Formula	Space group	Case	Method	Remark	Result
HgZn3S4	P3m1	(11-20) surface, 3.9 Å film	HSE	-	ionisation energy 6.7 eV
2H-TaS2	P6_3/mmc, no. 194	O on the S site (O_S), 1 of 16 replaced	r²SCAN	doubtful: it includes the strain energy of another functional's geometry	substitutional energy -1.8 eV